We ran SevenNet-0 (machine-learned potential) on FeTiLa₂O₆ in P4/mmm (remark: without LO-TO splitting) and found that its top zone-centre optical mode is 640 cm^-1.
When AlRuLa₂O₆ in Fm-3m is calculated with MACE-MPA-0 (machine-learned potential) (remark: without LO-TO splitting), the top zone-centre optical mode is 712 cm^-1.
When Mg₂HgSTe₂ in P3m1 is calculated with DFT-PBE (remark: without LO-TO splitting), the top zone-centre optical mode is 332 cm^-1.
When hcp Re in P63/mmc (+1% biaxial strain in the (11-20) plane) is calculated with PET-OMat-S (machine-learned potential) (remark: without LO-TO splitting), the top zone-centre optical mode is 104 cm^-1.